Computed values

Crystal	Space group	Case	Functional	Remark	Result
fcc copper	-	(111) slab, film 10.3 angstroms in thickness	LDA (VWN)	-	density of states within about 0.2 eV of the Fermi level 0.313 states/eV per atom
Ag$_2$CeAs$_2$ (silver cerium arsenide)	P$\bar{3}$m1, #164	(11$\bar{2}$0) slab, film 4.4 angstroms in thickness	PBE	-	electron affinity 4.01 eV
PtPdSTe	R3m, #160	free-standing 2D crystal, layer count 2	rev-vdW-DF2	doubtful	work function 5.77 eV
BiInO$_3$ (bismuth indate)	Pnma, #62	(100) slab, film 9.1 angstroms in thickness	PBE	-	mean distance to the nearest neighbour 2.155 Å; distance between the film's outermost nuclei 7.967 Å; shortest distance between two atoms 2.096 Å
GeSc$_2$Se$_2$Te$_2$	Imm2, #44	-	PBEsol	-	volume 25.4 Å³ per atom
PbGeBr$_2$I$_2$	P2/m, #10	free-standing 2D crystal, layer count 3	rVV10	-	computed band gap 1.91 eV
ScAlN2	Pna21	(010) surface, 3.4 Å film	HSE06	-	computed smallest direct gap 3.026 eV
Al$_4$TeSe$_2$S	P3m1, #156	Zn dopant on an Al site (site 4 of 4), ε$_{biaxial}$ = +0.75%, strain plane (0001) in the ordered-cell basis, doping level 1/16	MACE-MPA-0+D3(BJ) (machine-learned potential)	-	substitution energy 0.54 eV
B2 FeRh	Pm-3m	(110) surface, 12.8 Å film	MACE-MPA-0 (machine-learned potential)	-	surface energy 1.89 J/m²
Cu$_2$CdSnO$_4$ (copper cadmium tin oxide)	P312, #149	neutral O vacancy (3-fold site), supercell size: 24 atoms, reference: pure elements	PBE	doubtful: it includes the strain energy of another functional's geometry	formation energy 2.97 eV
Mg$_3$HgS$_2$Se$_2$	P3m1, #156	(11$\bar{2}$0) slab, film 6.2 angstroms in thickness	PBEsol	-	surface energy 0.47 J/m²
CdHgS$_2$ (cadmium mercury sulfide)	R3m, #160	-	HSE06@PBE	-	computed smallest direct gap 1.079 eV